crystal & space group & case & method & remark & highest Γ-point phonon frequency [cm⁻¹] \\
\hline
rhombohedral ScTlS2 & #166 & - & DFT (r2SCAN) & without LO-TO splitting & 313 \\
monoclinic NaNiO2 & #14 & +1.5% shear strain between [100] and [010] & PET-OMat-S (machine-learned potential) & without LO-TO splitting & 550 \\
orthorhombic ordered KTa0.5Nb0.5O3 & #44 & -2% biaxial strain in the (010) plane & DFT (r2SCAN) & without LO-TO splitting & 949 \\
orthorhombic ordered Zr0.5Ti0.5C & #59 & - & PET-OMAD-S (machine-learned potential) & without LO-TO splitting & 680 \\
monoclinic ordered GeS0.2Se0.2Te0.6 & #8 & -2% biaxial strain in the (001) plane & hybrid DFT (HSE06) & without LO-TO splitting & 248 \\
tetragonal Ca2Rh & #140 & - & PET-OMat-S (machine-learned potential) & without LO-TO splitting & 211 \\
monoclinic CaZnP & #12 & +2% uniaxial strain along [010] & PET-MAD-S 1.6+D3(BJ) (machine-learned potential) & without LO-TO splitting & 287 \\
rhombohedral PtHgF6 & #148 & - & PET-OMat-S (machine-learned potential) & without LO-TO splitting & 559 \\
tetragonal CsKSe & #131 & on the lattice of CsKS & DFT (r2SCAN) & without LO-TO splitting & 140 \\
BaSrMgMoO6 & F-43m & at 20 GPa & DFT (PBEsol) & without LO-TO splitting & 908 \\
monoclinic ordered Cs0.25Rb0.75I2 & #8 & - & DFT (r2SCAN) & without LO-TO splitting & 150 \\
hexagonal Ta4TiN5 & #187 & - & SevenNet-l3i5 (machine-learned potential) & without LO-TO splitting & 659 \\
Zr2Se & P63/mmc & - & HISS & without LO-TO splitting & 258 \\
tetragonal MoNi & #129 & - & PET-OMat-S (machine-learned potential) & without LO-TO splitting & 227 \\
monoclinic AgGeSiP3 & #8 & - & DFT (PBEsol) & without LO-TO splitting & 489 \\
monoclinic Ca2Os2Ge2C & #12 & - & HISS & without LO-TO splitting & 924 \\